Calculated properties

crystal & space group & functional & ΔEf [eV per atom] \\
\hline
CsCdSb & P4/nmm & r2SCAN & -0.53 \\
Ti2Ru3Ge & P-3m1 & r2SCAN & -0.79 \\
NiPd3O6 & Pbam, #55 & r2SCAN+U & -0.75 \\
CuBTe2 & I-42d, #122 & HSE06+D3 & 0.06 \\
ordered W0.5Mo0.5Se2 & P-6m2, #187 & rev-vdW-DF2 & -0.61 \\
RbNaMgSb & P4/nmm & r2SCAN & -0.52 \\
ordered ScGa0.5Al2.5 & Pmmm, #47 & r2SCAN & -0.49 \\
CuNiO2 & I41/amd, #141 & HSEsol & -1.09 \\
PtRhTe3 & P63mc, #186 & r2SCAN+D3 & -0.36 \\
Hf3(CN2)F10 & C2/m, #12 & r2SCANh & -3.32 \\
PdAuH & P4/mmm, #123 & r2SCAN & -0.01 \\
TiTa4Fe6Sb5 & I-4, #82 & r2SCAN & -0.13 \\